{"compound": "Zr4GaN2 (130) surface", "space_group": "#63", "method": "RPBE", "DFT (RPBE) adsorption energy for N* [eV]": -2.15}
{"compound": "B1 ScAs (100) surface", "method": "RPBE", "DFT (RPBE) adsorption energy for N* [eV]": 1.35}
{"compound": "CaIr2GaGe", "space_group": "P4/nmm", "system": "(001) surface", "method": "RPBE", "DFT (RPBE) adsorption energy for N* [eV]": 0.43}
{"compound": "GdNiGa3Ge (001) surface", "space_group": "#107", "method": "RPBE", "DFT (RPBE) adsorption energy for N* [eV]": 0.06}
{"compound": "LiBa2Cu (0001) surface", "space_group": "#194", "method": "RPBE", "DFT (RPBE) adsorption energy for N* [eV]": -0.70}
{"compound": "Y3Ni4P4", "space_group": "#71", "method": "RPBE", "DFT (RPBE) adsorption energy for N* [eV]": -0.39}
{"compound": "SrCoSi (001) surface", "space_group": "#129", "method": "RPBE", "DFT (RPBE) adsorption energy for N* [eV]": -1.26}
{"compound": "SmTiNi (001) surface", "space_group": "#129", "method": "RPBE", "DFT (RPBE) adsorption energy for N* [eV]": -1.70}